DFT results

non-crystalline Si3N4 with 4.3 F and 4.3 NH terminations per nm², surface Si atom (bonded to 4 N, and to N of the adsorbate; 1.4 Å below the adsorbate-free surface's top heavy atom) beside intact adsorbed Hf(NMe2)4, at a coverage of 0.86/nm² by r2SCAN+rVV10 (remark: one small patch, and a learned potential made the glass; the surface is metastable, as it has a lower form) → minimum bond distance r_min(Si–N) 1.80 Å, longest Si–N bond length 1.93 Å, Si–N bond length to the adsorbate 1.96 Å